Simulation summary

At the r2SCAN+rVV10 level, the etch step *CuF + *F → CuF2(g) (the Cu is an adatom, and takes F from the terrace) on Cu(100) whose terrace holds 3.9 F atoms per nm² (1.01 nm² surface cell) shows an interatomic Cu-F distance in the activated complex (bond made by the reaction) of 2.41 Å, a Cu-F separation at the saddle point (bond broken in the reaction) of 2.05 Å and a lower limit of the imaginary vibrational frequency at the transition state of 116 cm⁻¹.